crystal & space group & functional & result \\
\hline
ordered Ge0.75Si0.25 & No. 160 & DFT-PBE & calculated band gap 0.22 eV \\
Si3Sn2C & No. 150 & DFT-PBEsol & hole mass (harmonic mean over directions) 0.385 m_e; shear modulus (Hill average) 54.33 GPa; Young's modulus (Hill average) 136.1 GPa; highest zone-centre vibration of the computed cell 750.8 cm⁻¹; energy of mixing from SiSn and SiC in the P-6m2 structure 103.8 meV/atom; Poisson's ratio (Hill average) 0.253 \\